DFT results

When Co₂PtSi₆ [Immm] is calculated with GGA-PBE, the E_f is -0.47 eV atom⁻¹.